Calculated properties

Calculations on monoclinic PbTi3O7 (100) with a rhombohedral lanthanum aluminate (10-14) overlayer with r2SCAN+rVV10 yield a W_sep of 1.35 J m⁻², a shortest interfacial contact distance of 1.87 Å and an interfacial dipole energy of 0.959 eV.
Calculations on hexagonal tantalum disulfide (0001) with a rhombohedral PdCoO2 (0001) overlayer with r2SCAN+rVV10 yield a W_sep of 3.10 J m⁻², a shortest interfacial contact distance of 2.25 Å and a ΔΦ (PdCoO2 relative to TaS2) of -1.75 eV.
Calculations on Fm-3m NaF(100) on F-43m GaAs(110) with r2SCAN+rVV10 yield a W_sep of 0.230 J m⁻², a shortest interfacial contact distance of 2.03 Å and an interfacial dipole energy of -1.80 eV.
With r2SCAN+rVV10, we obtain for cubic sodium fluoride (100) with a cubic PrCd (110) overlayer (remark: this method failed a lab check: work of separation) a W_sep of 0.485 J m⁻².
With r2SCAN+rVV10, we obtain for orthorhombic Gd3NbO7 (100) with a cubic silicon (110) overlayer, coincidence cell 2 a W_sep of 1.73 J m⁻², a shortest interfacial contact distance of 1.64 Å and an interfacial dipole energy of 3.11 eV.
Calculations on cubic calcium selenide (100) with a cubic sodium bromide (100) overlayer with r2SCAN+rVV10 yield a W_sep of 0.714 J m⁻², a shortest interfacial contact distance of 2.91 Å and an interfacial dipole energy of -0.402 eV.
With r2SCAN+rVV10, we obtain for orthorhombic molybdenum trioxide (100) with a rhombohedral KLaO2 (10-14) overlayer a W_sep of 0.539 J m⁻², a shortest interfacial contact distance of 2.91 Å and an interfacial dipole energy of -2.50 eV.
With r2SCAN+rVV10, we obtain for monoclinic nickel tungstate (010) with a cubic calcium oxide (100) overlayer a W_sep of 1.28 J m⁻², a shortest interfacial contact distance of 2.03 Å and an interfacial dipole energy of -1.84 eV.
Calculations on Fm-3m Au(100) on I-4 ZnGa2Te4(100) with r2SCAN+rVV10 (remark: this method failed a lab check: work of separation) yield a W_sep of 1.09 J m⁻².
Calculations on Cmce BaB2Se6(001) on Fm-3m CaS(100) with r2SCAN+rVV10 yield a W_sep of 0.276 J m⁻², a shortest interfacial contact distance of 3.34 Å and an interfacial dipole energy of 0.0929 eV.
With r2SCAN+rVV10, we obtain for orthorhombic scandium(III) sulfide (001) with a cubic potassium bromide (110) overlayer a W_sep of 0.503 J m⁻², a shortest interfacial contact distance of 2.78 Å and an interfacial dipole energy of -1.57 eV.
Calculations on cubic magnesium oxide (100) with a tetragonal barium orthostannate (001) overlayer with r2SCAN+rVV10 yield a W_sep of 0.740 J m⁻², a shortest interfacial contact distance of 2.16 Å and an interfacial dipole energy of -1.74 eV.
With r2SCAN+rVV10, we obtain for P42/mnm IrO2(100) on P42/mnm ZnSb2O6(100) (remark: this method failed a lab check: work of separation) a W_sep of 3.87 J m⁻².
Calculations on tetragonal KInTe2 (211) with a tetragonal calcium peroxide (001) overlayer with r2SCAN+rVV10 yield a W_sep of 0.350 J m⁻², a shortest interfacial contact distance of 2.67 Å and an interfacial dipole energy of -0.104 eV.
With r2SCAN+rVV10, we obtain for monoclinic lithium orthotantalate (010) with a hexagonal beryllium oxide (10-10) overlayer a W_sep of 0.935 J m⁻², a shortest interfacial contact distance of 1.69 Å and an interfacial dipole energy of 0.777 eV.
Calculations on orthorhombic Cu2CdSiS4 (110) with a tetragonal rubidium tetrafluoroaluminate (100) overlayer with r2SCAN+rVV10 yield a W_sep of 0.358 J m⁻², a shortest interfacial contact distance of 2.26 Å and an interfacial dipole energy of -0.637 eV.
With r2SCAN+rVV10, we obtain for cubic potassium zinc fluoride (100) with a cubic strontium fluoride (110) overlayer, coincidence cell 3 a W_sep of 1.06 J m⁻², a shortest interfacial contact distance of 2.04 Å and an interfacial dipole energy of -1.12 eV.
Calculations on cubic lithium antimonide (111) with a cubic gold (111) overlayer, coincidence cell 2 with r2SCAN+rVV10 (remark: this method failed a lab check: work of separation) yield a W_sep of 1.48 J m⁻².
With r2SCAN+rVV10, we obtain for hexagonal copper(I) iodide (10-10) with a tetragonal lanthanum oxybromide (001) overlayer a W_sep of 0.121 J m⁻², a shortest interfacial contact distance of 3.67 Å and an interfacial dipole energy of 0.368 eV.
With r2SCAN+rVV10, we obtain for Ir(001) on YAlO3(001) (orthorhombic perovskite structure) (remark: this method failed a lab check: a work of adhesion's change between two substrates) a W_sep of 2.00 J m⁻², an effective work of adhesion min(W_sep, 2γ_metal) of 2.00 J m⁻² and a wetting angle of 116 degrees.
With r2SCAN+rVV10, we obtain for hexagonal lanthanum bromide (11-20) with a cubic barium sulfide (100) overlayer a W_sep of 0.193 J m⁻², a shortest interfacial contact distance of 3.41 Å and an interfacial dipole energy of -0.139 eV.
With r2SCAN+rVV10, we obtain for rhombohedral LaSb5O12 (10-14) with a tetragonal lanthanum oxyfluoride (100) overlayer a W_sep of 1.35 J m⁻², a shortest interfacial contact distance of 1.95 Å and an interfacial dipole energy of -1.92 eV.
Calculations on tetragonal SrAu2O4 (100) with a hexagonal aluminum nitride (10-10) overlayer with r2SCAN+rVV10 yield a W_sep of 2.74 J m⁻², a shortest interfacial contact distance of 1.51 Å and an interfacial dipole energy of -0.00677 eV.
With r2SCAN+rVV10, we obtain for orthorhombic Rb2PtS2 (001) with a cubic barium oxide (100) overlayer a W_sep of 0.378 J m⁻², a shortest interfacial contact distance of 2.70 Å and an interfacial dipole energy of 1.28 eV.
Calculations on Fm-3m ErAs(100) on Fm-3m CaS(100) with r2SCAN+rVV10 (remark: this method failed a lab check: work of separation) yield a W_sep of 1.47 J m⁻².
With r2SCAN+rVV10, we obtain for tetragonal Ba4Sb2O (001) with a cubic scandium antimonide (100) overlayer (remark: this method failed a lab check: work of separation) a W_sep of 0.504 J m⁻².
With r2SCAN+rVV10, we obtain for cubic lutetium oxide (110) with a cubic zinc telluride (110) overlayer a W_sep of 0.570 J m⁻², a shortest interfacial contact distance of 1.96 Å and an interfacial dipole energy of 1.57 eV.
Calculations on hexagonal silicon nitride (10-10) with a tetragonal copper indium sulfide (110) overlayer with r2SCAN+rVV10 yield a W_sep of 1.24 J m⁻², a shortest interfacial contact distance of 1.92 Å and an interfacial dipole energy of -0.00705 eV.
With r2SCAN+rVV10, we obtain for monoclinic indium germanate (010) with a cubic calcium oxide (100) overlayer a W_sep of 1.37 J m⁻², a shortest interfacial contact distance of 2.11 Å and an interfacial dipole energy of -2.00 eV.
Calculations on tetragonal ditantalum boride (101) with a hexagonal zirconium (0001) overlayer with r2SCAN+rVV10 yield a W_sep of 4.44 J m⁻², a shortest interfacial contact distance of 2.50 Å and a ΔΦ (Zr relative to Ta2B) of 0.705 eV.
With r2SCAN+rVV10, we obtain for tetragonal CaZnF4 (001) with a cubic gallium phosphide (100) overlayer a W_sep of 0.953 J m⁻², a shortest interfacial contact distance of 2.09 Å and an interfacial dipole energy of 1.17 eV.
With r2SCAN+rVV10, we obtain for cubic beryllium selenide (100) with a tetragonal zirconia (001) overlayer, coincidence cell 2 a W_sep of 2.05 J m⁻², a shortest interfacial contact distance of 1.62 Å and an interfacial dipole energy of -0.875 eV.